Simulation summary

compound & space group & case & experiment & theory & remark & net magnetic moment μ [μB per atom] \\
\hline
NiRh₇Pd₂ & C2, no. 5 & - & - & HISS & - & 1.18 \\
KReF6 & R-3m & - & - & PBEsol & - & 0.25 \\
VSnTiS₆ & Cm, no. 8 & - & - & vdW-DF-cx & - & 0.10 \\
Co3Ni2 & P4/mmm & +2.25% biaxial strain in the (110) plane, other dimensions held & unstrained Co0.6Ni0.4 (alloy, Fm-3m): saturation moment per atom 1.33 μB & HSE06 & - & 1.42 \\
Fe₄Se₅ & Cmcm, no. 63 & - & - & PBEsol & not the ground state & 0.62 \\
L12 VPd₃ & - & +1% biaxial strain parallel to (001) & - & AM05 & - & 0.31 \\
HfVO₄ & I4̄m2, no. 119 & - & - & r²SCAN+rVV10 & - & 0.17 \\
RbLiCoSe₂ & I4̄m2, no. 119 & using the RbLiCdSe₂ cell parameters & - & PBEsol & - & 0.60 \\